DFT results

When MgPdO3 in R3c, No. 161 (calculated at 600 K) is calculated with r2SCAN meta-GGA, the median heat-carrier MFP is 39 nm, the v_median of heat-carrying phonons is 3.8 km s⁻¹ and the median phonon lifetime (heat-carrying modes) is 8.4 ps.
We ran HSE06+SOC on electron transport in chalcopyrite AgGaTe2 and found that its Seebeck coefficient at 900 K and a carrier concentration of 1e+18 cm⁻³ is -362 uV/K, its Seebeck coefficient at 900 K and a carrier concentration of 1e+19 cm⁻³ is -186 uV/K and its Seebeck coefficient at 900 K and a carrier concentration of 1e+20 cm⁻³ is -111 uV/K.
We ran r²SCAN+rVV10 on SnClF in Pnma, No. 62 (remark: without LO-TO splitting) and found that its highest optical phonon frequency at Γ is 359 cm^-1.
We ran HSE06+SOC on CaPtP in Pmc21 and found that its Seebeck coefficient along c at zero doping and T = 300 K is 97 uV/K, its Seebeck coefficient along c at zero doping and T = 600 K is 113 uV/K and its Seebeck coefficient along c at zero doping and T = 900 K is 119 uV/K.
When BiRhS in P2_13, No. 198 is calculated with r²SCAN+SOC (remark: The undoped crystal's own electrons and holes change the coefficient by 10 μV/K or more up to 10¹⁹ per cm³ at 600 K and up to 10²⁰ at 900 K, and the second set's often at heavier doping and lower temperature too. Those values hang on the gap, and on giving electrons and holes the same relaxation time. r2SCAN usually makes a gap too narrow. HSE06 gives these bands a gap of 0.74 eV), the intrinsic S at room temperature is 368 uV/K, the intrinsic S at 600 K is 184 uV/K and the intrinsic S at 900 K is 104 uV/K.
We ran r²SCAN+SOC on BaPb in Cmcm, No. 63 (remark: The undoped crystal's own electrons and holes change the coefficient by 10 μV/K or more up to 10²¹ per cm³ at 300 K, up to 10²¹ at 600 K and up to 10²¹ at 900 K, and the second set's often at heavier doping and lower temperature too. Those values, of which some even have their sign reversed, hang on the overlap, and on giving electrons and holes the same relaxation time. r2SCAN can close a real gap. HSE06 gives these bands no gap) and found that its σ_cc/τ at zero doping and T = 300 K is 130 ×10¹⁸ per Ω m s, its σ_cc/τ at zero doping and T = 600 K is 130 ×10¹⁸ per Ω m s and its σ_cc/τ at zero doping and T = 900 K is 130 ×10¹⁸ per Ω m s.
We ran HSE06+SOC on electrons in CdIn4As4Se in R3m and found that its Seebeck coefficient at 600 K and a carrier concentration of 1e+18 cm⁻³ is -188 uV/K and its Seebeck coefficient at 600 K and a carrier concentration of 1e+19 cm⁻³ is -72 uV/K.
We ran r2SCAN meta-GGA on CsUO3Cl in P21/m and found that its formation energy relative to the convex hull is 0.0 meV atom⁻¹, its cohesion energy is 5.60 eV atom⁻¹, its theoretical density is 5.43 g/cm3 and its ΔH_f (incl. SOC) is -2.956 eV atom⁻¹.